First-principles data

compound  symmetry  theory  mixing energy relative to InAl4As2Sb3 and InAl4P2Sb3 in the Cm structure [meV/atom]
Al4InAsPSb3  Cm, #8  HSE06 hybrid DFT  0.459